Calculated properties

Within HSE06-D3(BJ)//r²SCAN+rVV10, the reaction O-Fe(C5H5)* + H2O + H2O → O-Fe(OH)* + CpH + H2O (co-reactant's ligand exchange; following O-H* + FeCp2 → O-Fe(C5H5)* + CpH; the grafted Fe is bonded to one O and one OH of the surface) on hydroxylated α-cristobalite SiO2(101) with 4.9 single silanols per nm² (1.63 nm² cell) (remark: not checked against measurements) is found to have a coadsorption energy E_co-ads of both molecules before they react, negative if bound of -1.48 eV, an energy of the separated products relative to the separated reactants of 0.22 eV, a reaction energy ΔE, separated reactants → adsorbed products (before desorption) of -1.41 eV and a ΔE_des for release of both gas-phase products of 1.63 eV.
The etch step (*N)2(*NH)SiH + HF(g) + NH3(g) → (*N)2(*NH)SiF + H2(g) + NH3(g) (HF replacing H, with NH3 as the proton's relay) on β-Si3N4(0001) with 6.0 Si-H and 6.0 NH per nm² (1.50 nm² cell) was studied in HSE06-D3(BJ)//r²SCAN+rVV10 (remark: not checked against measurements), where its E(slab with both reactants co-adsorbed) − E(slab) − ΣE(isolated molecules) equals -1.11 eV, its ΔE_rxn with reactants and products at infinite separation equals -1.42 eV, its energy of the adsorbed products relative to the separated reactants equals -1.80 eV and its ΔE_des for removal of both gas-phase products equals 0.39 eV.